{"formula": "bixbyite La2O3", "case": "interstitial palladium atom", "xc": "DFT (r2SCAN)", "remark": "the guest may have taken a host atom's site", "nearest-neighbour Pd–La distance, charge state -2 [Å]": 2.68}